Calculated properties

Formula; Case; Theory; Remark; Result
InAs (F-43m) with Cl on 6.25% of the As sites (1.1×10²¹ cm⁻³); periodic array of neutral dopants, at the undoped r2SCAN+rVV10 lattice, site symmetry mm2, no spin-orbit coupling; HSE06 on r2SCAN geometries; "not checked against measurements; the host is distorted throughout the cell; the conduction band edge is ill-defined"; "shift on doping of the lowest level into which the conduction band edge splits -1.003 eV; spectral weight of the lowest level into which the conduction band edge splits 21 %; shift on doping of the second-lowest level into which the conduction band edge splits 0.497 eV; spectral weight of the second-lowest level into which the conduction band edge splits 55 %"
4H-SiC:Pb (P63mc, 1.56% of Si sites, [Pb] = 7.6×10²⁰ cm⁻³); ordered neutral h-site dopants, 4 C neighbors, undoped-host lattice (r2SCAN), site sym. 3m, w/o SOC; r2SCAN; "not checked against measurements; another form is close in energy, and other methods may prefer it"; "shift on doping of the lowest level into which the conduction band edge splits -0.015 eV; spectral weight of the lowest level into which the conduction band edge splits 30 %; shift on doping of the second-lowest level into which the conduction band edge splits 0.029 eV; spectral weight of the second-lowest level into which the conduction band edge splits 62 %"
heavily Tl-doped 4H-SiC (P6_3mc) with 2.78% substitution on the Si sublattice (1.3×10²¹ cm⁻³); ordered neutral h-site dopants, 4 C neighbors, undoped-host lattice (r2SCAN), site sym. 3m, w/o SOC; HSE06 on r2SCAN geometries; "not checked against measurements; another form is close in energy, and other methods may prefer it"; "shift on doping of the lowest level into which the conduction band edge splits (minority spin) 0.054 eV; spectral weight of the lowest level into which the conduction band edge splits (minority spin) 72 %; shift on doping of the second-lowest level into which the conduction band edge splits (minority spin) 0.295 eV; spectral weight of the second-lowest level into which the conduction band edge splits (minority spin) 23 %"
heavily Tl-doped 4H-SiC (P6_3mc) with 6.25% substitution on the Si sublattice (3.0×10²¹ cm⁻³); ordered neutral h-site dopants, 4 C neighbors, undoped-host lattice (r2SCAN), site sym. 3m, w/o SOC; TASK on r2SCAN geometries; "not checked against measurements; another form is close in energy, and other methods may prefer it; its carriers are neither clearly free nor bound; the conduction band edge is ill-defined"; "shift on doping of the lowest level into which the conduction band edge splits (minority spin) -0.072 eV; spectral weight of the lowest level into which the conduction band edge splits (minority spin) 22 %; shift on doping of the second-lowest level into which the conduction band edge splits (minority spin) 0.189 eV; spectral weight of the second-lowest level into which the conduction band edge splits (minority spin) 29 %; shift on doping of the third-lowest level into which the conduction band edge splits (minority spin) 0.653 eV; spectral weight of the third-lowest level into which the conduction band edge splits (minority spin) 27 %"
diamond (Fd-3m) with In on 1.56% of the C sites (2.8×10²¹ cm⁻³); periodic array of neutral dopants, at the undoped r2SCAN lattice, no spin-orbit coupling; HSE06 on r2SCAN geometries; not checked against measurements; "shift on doping of the lowest level into which the conduction band edge splits (minority spin) 0.013 eV; spectral weight of the lowest level into which the conduction band edge splits (minority spin) 45 %; shift on doping of the second-lowest level into which the conduction band edge splits (minority spin) 0.101 eV; spectral weight of the second-lowest level into which the conduction band edge splits (minority spin) 44 %"
3C-SiC (F-43m) with Zn on 1.56% of the C sites (7.6×10²⁰ cm⁻³); periodic array of neutral dopants, at the undoped r2SCAN lattice, no spin-orbit coupling; r2SCAN; not checked against measurements; "shift on doping of the lowest level into which the conduction band edge splits (minority spin) -0.015 eV; spectral weight of the lowest level into which the conduction band edge splits (minority spin) 32 %; shift on doping of the second-lowest level into which the conduction band edge splits (minority spin) 0.082 eV; spectral weight of the second-lowest level into which the conduction band edge splits (minority spin) 65 %"
AlP:O (F-43m, [O] = 1.5×10²¹ cm⁻³, 6.25% of the P sublattice); ordered neutral dopants, r2SCAN lattice parameters of the pristine host, site symmetry 3m, spin-orbit coupling neglected; LAK on r2SCAN geometries; not checked against measurements; "shift on doping of the lowest level into which the conduction band edge splits (majority spin) -1.199 eV; spectral weight of the lowest level into which the conduction band edge splits (majority spin) 9 %; shift on doping of the second-lowest level into which the conduction band edge splits (majority spin) 0.020 eV; spectral weight of the second-lowest level into which the conduction band edge splits (majority spin) 64 %; shift on doping of the third-lowest level into which the conduction band edge splits (majority spin) 0.364 eV; spectral weight of the third-lowest level into which the conduction band edge splits (majority spin) 17 %"
AlSb:Sn (F-43m, N_Sn = 2.7×10²⁰ cm⁻³, 1.56% of Al sites); periodically arranged neutral impurities, cell dimensions from r2SCAN+rVV10 for the undoped crystal, no spin-orbit interaction; LAK on r2SCAN geometries; not checked against measurements; "shift on doping of the lowest level into which the conduction band edge splits (minority spin) -0.073 eV; spectral weight of the lowest level into which the conduction band edge splits (minority spin) 58 %; shift on doping of the second-lowest level into which the conduction band edge splits (minority spin) 0.065 eV; spectral weight of the second-lowest level into which the conduction band edge splits (minority spin) 39 %"
Ta-doped Zn2SnO4 (P4122), 12.5% Ta_Zn, 3.1×10²¹ cm⁻³; periodic neutral impurity centers of point group 1, first coordination shell of 6 O, pristine r2SCAN lattice vectors, non-SOC calculation; HSE06 on r2SCAN geometries; "not checked against measurements; the conduction band edge is ill-defined"; "shift on doping of the lowest level into which the conduction band edge splits (majority spin) -1.684 eV; spectral weight of the lowest level into which the conduction band edge splits (majority spin) 42 %; shift on doping of the second-lowest level into which the conduction band edge splits (majority spin) 0.843 eV; spectral weight of the second-lowest level into which the conduction band edge splits (majority spin) 47 %"
InGaZnO4 (R3m) with As on 11.1% of the Zn sites (1.4×10²¹ cm⁻³); crystal with Ga and Zn in separate layers, periodic array of neutral dopants, at the undoped r2SCAN lattice, site symmetry 1, no spin-orbit coupling; r2SCAN; "not checked against measurements; another form is close in energy, and other methods may prefer it"; "shift on doping of the lowest level into which the conduction band edge splits -1.154 eV; spectral weight of the lowest level into which the conduction band edge splits 23 %; shift on doping of the second-lowest level into which the conduction band edge splits 0.271 eV; spectral weight of the second-lowest level into which the conduction band edge splits 73 %"
InGaZnO4 (R3m) with Sn on 25% of the Zn sites (3.1×10²¹ cm⁻³); crystal with Ga and Zn in separate layers, periodic array of neutral dopants, at the undoped r2SCAN lattice, site symmetry m, no spin-orbit coupling; r2SCAN; "not checked against measurements; the host is distorted throughout the cell; another form is close in energy, and other methods may prefer it; the conduction band edge is ill-defined"; "shift on doping of the lowest level into which the conduction band edge splits -0.822 eV; spectral weight of the lowest level into which the conduction band edge splits 73 %; shift on doping of the second-lowest level into which the conduction band edge splits 1.546 eV; spectral weight of the second-lowest level into which the conduction band edge splits 24 %"
P63mc AlN containing 3.0×10²¹ cm⁻³ of Te_N substitutional defects (6.25% of N sites); neutral dopants in a periodic supercell, undoped r2SCAN lattice parameters, without SOC; TASK on r2SCAN geometries; "not checked against measurements; the structure may be peculiar to so small a cell; the conduction band edge is ill-defined"; "shift on doping of the lowest level into which the conduction band edge splits (minority spin) -1.173 eV; spectral weight of the lowest level into which the conduction band edge splits (minority spin) 32 %; shift on doping of the second-lowest level into which the conduction band edge splits (minority spin) 0.583 eV; spectral weight of the second-lowest level into which the conduction band edge splits (minority spin) 48 %"
2H-stacked MoSe2 (P63/mmc) in which carbon substitutes for 2.08% of the selenium atoms (impurity density 6.7×10²⁰ cm⁻³); layered bulk crystal, periodic neutral dopants, pristine r2SCAN+rVV10 cell, no SOC; LAK on r2SCAN+rVV10 geometries; not checked against measurements; "shift on doping of the lowest level into which the conduction band edge splits -0.425 eV; spectral weight of the lowest level into which the conduction band edge splits 10 %; shift on doping of the second-lowest level into which the conduction band edge splits 0.048 eV; spectral weight of the second-lowest level into which the conduction band edge splits 80 %"
AlAs:O (F-43m, N_O = 6.8×10²⁰ cm⁻³, 3.12% of As sites); ordered neutral dopants, r2SCAN lattice parameters of the pristine host, site symmetry 3m, spin-orbit coupling neglected; TASK on r2SCAN geometries; not checked against measurements; "shift on doping of the lowest level into which the conduction band edge splits (minority spin) -0.266 eV; spectral weight of the lowest level into which the conduction band edge splits (minority spin) 16 %; shift on doping of the second-lowest level into which the conduction band edge splits (minority spin) 0.031 eV; spectral weight of the second-lowest level into which the conduction band edge splits (minority spin) 65 %; shift on doping of the third-lowest level into which the conduction band edge splits (minority spin) 0.344 eV; spectral weight of the third-lowest level into which the conduction band edge splits (minority spin) 16 %"
Sn-substituted cubic SrTiO3 (Pm-3m) ([Sn] = 2.1×10²¹ cm⁻³, 12.5% of Ti sites); neutral dopants in a periodic supercell, undoped r2SCAN lattice parameters, without SOC; TASK on r2SCAN geometries; "not checked against measurements; forms that distort the whole host were lower"; "shift on doping of the lowest level into which the conduction band edge splits -23.523 eV; spectral weight of the lowest level into which the conduction band edge splits 10 %; shift on doping of the second-lowest level into which the conduction band edge splits 0.063 eV; spectral weight of the second-lowest level into which the conduction band edge splits 59 %; shift on doping of the third-lowest level into which the conduction band edge splits 0.688 eV; spectral weight of the third-lowest level into which the conduction band edge splits 27 %"
2H-WSe2 (P63/mmc) with 6.25% of the Se atoms replaced by Br (2.0×10²¹ cm⁻³); layered bulk crystal, periodic neutral dopants, pristine r2SCAN+rVV10 cell, no SOC; TASK on r2SCAN+rVV10 geometries; not checked against measurements; "shift on doping of the lowest level into which the conduction band edge splits -0.431 eV; spectral weight of the lowest level into which the conduction band edge splits 23 %; shift on doping of the second-lowest level into which the conduction band edge splits -0.150 eV; spectral weight of the second-lowest level into which the conduction band edge splits 42 %; shift on doping of the third-lowest level into which the conduction band edge splits -0.073 eV; spectral weight of the third-lowest level into which the conduction band edge splits 17 %"
InP:C (F-43m, N_C = 3.1×10²⁰ cm⁻³, 1.56% of In sites); neutral dopants in periodic images, cell of undoped host at r2SCAN+rVV10, 3m, no SOC; r2SCAN; "not checked against measurements; another form is close in energy, and other methods may prefer it"; "shift on doping of the lowest level into which the conduction band edge splits (minority spin) -0.177 eV; spectral weight of the lowest level into which the conduction band edge splits (minority spin) 61 %; shift on doping of the second-lowest level into which the conduction band edge splits (minority spin) 0.044 eV; spectral weight of the second-lowest level into which the conduction band edge splits (minority spin) 17 %; shift on doping of the third-lowest level into which the conduction band edge splits (minority spin) 0.427 eV; spectral weight of the third-lowest level into which the conduction band edge splits (minority spin) 18 %"
SiGe:S (F-43m, N_S = 3.7×10²⁰ cm⁻³, 1.56% of Ge sites); long-range-ordered alloy, periodic impurities in the neutral charge state, lattice vectors from r2SCAN before doping, defect point group -43m, SOC off; HSE06 on r2SCAN geometries; "not checked against measurements; another form is close in energy, and other methods may prefer it; its carriers are neither clearly free nor bound; the conduction band edge is ill-defined"; "shift on doping of the lowest level into which the conduction band edge splits -0.293 eV; spectral weight of the lowest level into which the conduction band edge splits 33 %; shift on doping of the second-lowest level into which the conduction band edge splits 0.035 eV; spectral weight of the second-lowest level into which the conduction band edge splits 37 %; shift on doping of the third-lowest level into which the conduction band edge splits 0.162 eV; spectral weight of the third-lowest level into which the conduction band edge splits 29 %"
2H-MoS2 (P63/mmc) with 6.25% of the S atoms replaced by F (2.3×10²¹ cm⁻³); no SOC, bulk layered, periodic neutral dopants at the undoped r2SCAN+rVV10 lattice constants, m site; HSE06 on r2SCAN+rVV10 geometries; "not checked against measurements; another form is close in energy, and other methods may prefer it"; "shift on doping of the lowest level into which the conduction band edge splits (majority spin) -0.219 eV; spectral weight of the lowest level into which the conduction band edge splits (majority spin) 19 %; shift on doping of the second-lowest level into which the conduction band edge splits (majority spin) -0.053 eV; spectral weight of the second-lowest level into which the conduction band edge splits (majority spin) 19 %; shift on doping of the third-lowest level into which the conduction band edge splits (majority spin) 0.065 eV; spectral weight of the third-lowest level into which the conduction band edge splits (majority spin) 20 %"
2H-stacked MoSe2 (P63/mmc) in which rhenium substitutes for 4.17% of the molybdenum atoms (impurity density 6.7×10²⁰ cm⁻³); layered bulk crystal, periodic neutral dopants, pristine r2SCAN+rVV10 cell, no SOC; LAK on r2SCAN+rVV10 geometries; not checked against measurements; "shift on doping of the lowest level into which the conduction band edge splits (majority spin) -0.074 eV; spectral weight of the lowest level into which the conduction band edge splits (majority spin) 68 %; shift on doping of the second-lowest level into which the conduction band edge splits (majority spin) 0.004 eV; spectral weight of the second-lowest level into which the conduction band edge splits (majority spin) 25 %"
ZnTe:Cl (F-43m, N_Cl = 5.6×10²⁰ cm⁻³, 3.12% of Te sites); periodically arranged neutral impurities, cell dimensions from r2SCAN+rVV10 for the undoped crystal, no spin-orbit interaction; r2SCAN; "not checked against measurements; its carriers are neither clearly free nor bound; the conduction band edge is ill-defined"; "shift on doping of the lowest level into which the conduction band edge splits -0.305 eV; spectral weight of the lowest level into which the conduction band edge splits 65 %; shift on doping of the second-lowest level into which the conduction band edge splits 0.183 eV; spectral weight of the second-lowest level into which the conduction band edge splits 31 %"
HfS2 (P-3m1) with Re on 11.1% of the Hf sites (1.7×10²¹ cm⁻³); bulk layered crystal, periodic array of neutral dopants, at the undoped r2SCAN+rVV10 lattice, no spin-orbit coupling; r2SCAN on r2SCAN+rVV10 geometries; not checked against measurements; "shift on doping of the lowest level into which the conduction band edge splits (majority spin) -1.767 eV; spectral weight of the lowest level into which the conduction band edge splits (majority spin) 10 %; shift on doping of the second-lowest level into which the conduction band edge splits (majority spin) -1.710 eV; spectral weight of the second-lowest level into which the conduction band edge splits (majority spin) 10 %; shift on doping of the third-lowest level into which the conduction band edge splits (majority spin) 0.201 eV; spectral weight of the third-lowest level into which the conduction band edge splits (majority spin) 73 %"
InSb:Ge (F-43m, N_Ge = 4.5×10²⁰ cm⁻³, 3.12% of In sites); periodically arranged neutral impurities, cell dimensions from r2SCAN+rVV10 for the undoped crystal, no spin-orbit interaction; TASK on r2SCAN geometries; not checked against measurements; "shift on doping of the lowest level into which the conduction band edge splits -0.257 eV; spectral weight of the lowest level into which the conduction band edge splits 79 %; shift on doping of the second-lowest level into which the conduction band edge splits 0.446 eV; spectral weight of the second-lowest level into which the conduction band edge splits 18 %"
CdTe:N (F-43m, N_N = 9.0×10²⁰ cm⁻³, 6.25% of Te sites); periodically arranged neutral impurities, cell dimensions from r2SCAN+rVV10 for the undoped crystal, no spin-orbit interaction; TASK on r2SCAN geometries; not checked against measurements; "shift on doping of the lowest level into which the conduction band edge splits -0.400 eV; spectral weight of the lowest level into which the conduction band edge splits 83 %; shift on doping of the second-lowest level into which the conduction band edge splits 1.534 eV; spectral weight of the second-lowest level into which the conduction band edge splits 13 %"